We ran MACE-MPA-0 (machine-learned potential) on Y5Sc3Sb8 (R-3m, no. 166) and found that its volume per atom is 28.3 Å3/atom.
We ran r²SCAN on Cd5ZnSTe5 (Pmm2, no. 25) and found that its calculated electronic band gap is 1.09 eV.
We ran RPA@r2SCAN on ZrS (F-43m) (remark: doubtful: it includes the strain energy of another functional's geometry) and found that its energy relative to the P4/nmm phase is 629.1 meV atom⁻¹.
When SrMg4Ge3 (P4/mmm, no. 123) is calculated with DFT-LDA, the volume per atom is 21.8 Å3/atom.